{"compound": "monoclinic zirconium oxide", "space_group": "P2₁/c", "system": "defect pair of a carbon-on-oxygen substitution and a germanium-on-zirconium substitution, charge -2, at a 4-fold site of O, C1 symmetry", "method": "r2SCAN", "bond length r(C–Ge) in the defect centre [Å]": 1.887, "net μ_spin [μ_B]": 0}